Calculated properties

magnesium zirconium trioxide [R-3], ion: H, by: interstitial, directions: 3 by a learned potential (on structures that it relaxed and DFT didn't) → 3D migration barrier of interstitial H (machine-learning potential) 0.628 eV
alpha-barium aluminum pentafluoride by DFT (r2SCAN) → formation energy -4.1 eV atom⁻¹
NiCu2F9 [P321] by DFT (r2SCAN) (remark: the magnetic order is undecided) → magnetization M 0.0 μB per atom
HfNdSbO6 [P312] by hybrid DFT (HSE06) (remark: 4f levels left out) → calculated band gap 5.2 eV
YHf4N6 [Cmcm] by DFT (r2SCAN) → K_0 228 GPa
BiSmOS2 [P4/nmm] by r2SCAN+rVV10 → G-modulus 30 GPa, Young's modulus E 80 GPa
ordered Hg0.25Cd0.75S [P-43m], H_i center by r2SCAN+rVV10, against HSE06's band edges → ΔE_form(H_i, q = +1) at the VBM 0.07 eV
Zn15Cu2Ca2 [R-3m] by r2SCAN+rVV10 → mass per unit volume 6.80 g/cm^3, decomposition energy (negative if stable) 34 meV per atom, cohesive energy 2.19 eV atom⁻¹, total DOS at the Fermi energy 0.29 per eV per atom